Computed values

When an orthorhombic La2AgCu(0 1 0) slab (space group Pmn2_1) (7.5 Å thick film) is calculated with HSE06, the work function φ is 2.37 eV.
We ran PBEsol on the (110) surface of MnAl4 (space group I4/m) (8.8 Å film) and found that its magnetic moment per atom is 0.41 μ_B/atom.
When the (110) surface of CaYS2 (space group P4/mmm) (5.5 Å film) is calculated with r²SCAN, the surface energy is 0.62 J m-2.
We ran r2SCAN+rVV10 on the point defect La_{Nb} in rock-salt niobium monocarbide (space group Fm-3m) (substitution level 1/27) and found that its density of states N(E) averaged over approximately EF ± 0.4 eV is 0.353 states/eV per atom.